{"formula": "amorphous InGaZnO4 surface at a coverage of 6.9 OH per nm²", "case": "surface In atom (bonded to 4 O, and to Cl of the adsorbate; 1.3 Å below the adsorbate-free surface's top heavy atom) beside reacted HCl (split into Cl (on In) and H (on O)), surface coverage 0.86 nm⁻²", "xc": "PBEsol ΔSCF on r²SCAN+rVV10 geometries", "remark": "its lab check passed, but had no case like this; one small patch, and a learned potential made the glass; the surface is metastable, as it has a lower form; other products may be lower", "In 3d5/2 core-level shift with respect to the substrate line [eV]": 0.67}